Simulation summary

| Formula | Symmetry | System | Theory | Substitution energy [eV] |
|---|---|---|---|---|
| Cu3AsS4 | I-42m | Cu-site Mn (site 1 of 2), substitution level 1/12 | r²SCAN | -0.78 |